Computed values

AgZn3InS5 (P1), Se substituting for S (site 2 of 10), 1 in 20; vdW-DF2 (remark: doubtful: it includes the strain energy of another functional's geometry); ΔE_sub 0.45 eV
tetragonal Al2SSe2 (#109), substitutional tellurium impurity at the sulfur site (Te_S), sublattice concentration 1/6; DFT-LDA (remark: doubtful: it includes the strain energy of another functional's geometry); ΔE_sub 1.05 eV
tetragonal intermetallic Nb5Ir4Zn (#123), substitutional vanadium impurity at the niobium site (site 2 of 3), sublattice concentration 1/20; GGA-PBEsol; ΔE_sub 0.27 eV
AlB2-type YB2, substitutional lead impurity at the yttrium site (Pb_Y), sublattice concentration 1/8; DFT-LDA (remark: doubtful: it includes the strain energy of another functional's geometry); ΔE_sub 3.89 eV
monoclinic Si8CGe7 (#6), substitutional tin impurity at the silicon site (Sn_Si) (site 3 of 8), sublattice concentration 1/16; GGA-PBEsol; ΔE_sub 0.79 eV
triclinic PdSi3P2 (#1), substitutional indium impurity at the silicon site (In_Si) (site 6 of 6), sublattice concentration 1/18; PET-MAD-S 1.6 (machine-learned potential); ΔE_sub 0.52 eV
Rb2AcLaS4 (P2/m), Cl substituting for S (next to 2 Ac, 1 La and 3 Rb), 1 in 16; HSE (remark: doubtful: it includes the strain energy of another functional's geometry); ΔE_sub 0.75 eV
Ca2Zn2In (P4/mbm), Sn substituting for In, 1 in 6; MACE-MPA-0 (machine-learned potential); ΔE_sub -0.32 eV
tetragonal SrMoO4, substitutional silver impurity at the strontium site (Ag_Sr), sublattice concentration 1/4; HSE (remark: doubtful: it includes the strain energy of another functional's geometry); ΔE_sub 8.95 eV
monoclinic SbS2 (#12), substitutional bismuth impurity at the antimony site (Bi_Sb) (site 2 of 2), sublattice concentration 1/12; r2SCAN+D3(BJ)-ATM; ΔE_sub -0.28 eV
Ti3Nb3Ge4 (C2), Al substituting for Ge (site 1 of 3), 1 in 12; N12 (remark: doubtful: it includes the strain energy of another functional's geometry); ΔE_sub 1.11 eV
orthorhombic intermetallic Hf2Zn3Ga (#69), substitutional indium impurity at the zinc site (In_Zn) (site 2 of 2), sublattice concentration 1/18; DFT-LDA (remark: doubtful: it includes the strain energy of another functional's geometry); ΔE_sub 0.58 eV
tetragonal SrRhPdP2 (strontium rhodium palladium phosphide) (#119), substitutional zinc impurity at the palladium site (Zn_Pd), sublattice concentration 1/5; HSE (remark: doubtful: it includes the strain energy of another functional's geometry); ΔE_sub 0.94 eV
trigonal intermetallic YPtSn (#157), substitutional tantalum impurity at the yttrium site (Ta_Y), sublattice concentration 1/9; PET-MAD-S 1.6 (machine-learned potential); ΔE_sub 2.74 eV
C11b Ti2Pd, substitutional silver impurity at the titanium site (Ag_Ti), sublattice concentration 1/18; GGA-PBEsol; ΔE_sub 1.18 eV
rhombohedral VNb2TaC4 (vanadium niobium tantalum carbide) (#166), substitutional germanium impurity at the carbon site (Ge_C) (next to 3 Nb and 3 Ta), sublattice concentration 1/16; r2SCAN+SOC; ΔE_sub 4.20 eV